Calculated properties

With r2SCAN+rVV10, we obtain for Fr2TlAgI6 (space group Fm-3m) a calculated VBM–CBM gap of 0.00 eV.
Calculations on InGeF₇ (space group P2₁) with HSE06 yield a calculated VBM–CBM gap of 5.75 eV.
With HSE06, we obtain for CuUO₄ (copper uranate) (space group P2₁/c) a calculated VBM–CBM gap of 3.20 eV.
Calculations on TiRbPo₂ (space group C2/c) with HSE06 yield a calculated VBM–CBM gap of 1.68 eV.
Calculations on Sr2PuBr6 (space group C2/m) with r2SCAN+rVV10 yield a calculated VBM–CBM gap of 0.21 eV.
Calculations on Al₂SeS₂ (space group C2/m) with HSE06 yield a calculated VBM–CBM gap of 2.87 eV.
With HSE06, we obtain for RbMg4Sb3 (space group P4/mmm) a calculated VBM–CBM gap of 1.29 eV.
Calculations on Ga₂MnBr₈ (space group C2/m) with HSE06 yield a calculated VBM–CBM gap of 3.97 eV.
With HSE06, we obtain for Be₂CuNa₂O₄ (space group C2/m) a calculated VBM–CBM gap of 3.73 eV.
With HSE06, we obtain for Rb2TeCl2F4 (space group I4/mmm) a calculated VBM–CBM gap of 3.93 eV.
With HSE06, we obtain for SnAu₆Mg₂ (space group C2/m) a calculated VBM–CBM gap of 0.00 eV.
Calculations on AgMg₂Sc (space group Cmcm) with r²SCAN yield a calculated VBM–CBM gap of 0.00 eV.
With r²SCAN, we obtain for LaYCr2C3 (space group Cm) a calculated VBM–CBM gap of 0.00 eV.
With HSE06, we obtain for GaMnSe₃ (space group Pnma) a calculated VBM–CBM gap of 0.00 eV.
Calculations on MnTeSe (space group P3m1) with HSE06 yield a calculated VBM–CBM gap of 0.00 eV.
Calculations on (NH₄)₂CuBr₄·2H₂O (space group P4₂/mnm) with HSE06 yield a calculated VBM–CBM gap of 2.81 eV.
With HSE06, we obtain for tetragonal copper manganese arsenide (space group P4/nmm) a calculated VBM–CBM gap of 0.00 eV.
Calculations on Mo₄LaRb₅O₁₆ (space group P2/m) with HSE06 yield a calculated VBM–CBM gap of 5.41 eV.
Calculations on BaP₃ (space group C2/m) with GW (G0W0 from r2SCAN) yield a calculated VBM–CBM gap of 1.31 eV.
Calculations on InTlCs₂Cl₄ (space group P2/m) with HSE06 yield a calculated VBM–CBM gap of 3.58 eV.
Calculations on Co(OH)2 (space group C2/m) with HSE06 yield a calculated VBM–CBM gap of 4.33 eV.
Calculations on C₁₀H₁₇Cl₅ORuS₂ (space group P1̄) with HSE06 yield a calculated VBM–CBM gap of 4.11 eV.
With HSE06, we obtain for TcNa₃Br₇ (space group Cm) a calculated VBM–CBM gap of 2.30 eV.
Calculations on AlCuY₄ (space group C2/c) with r²SCAN yield a calculated VBM–CBM gap of 0.00 eV.